DFT results

hybrid DFT (HSE06) predicts that a zinc atom occupying a carbon lattice site (ZnC) in 4H-SiC (4H polytype, hexagonal (h) C site, charge -1, 1 unpaired electron) (remark: rough, as its electronic state depends on the k-points) has an on-site force constant of Zn along the softest direction of 15.9 eV/Å², a middle eigenvalue of the on-site force-constant matrix of Zn of 22.8 eV/Å² and a largest eigenvalue of the on-site force-constant matrix of Zn of 23.8 eV/Å².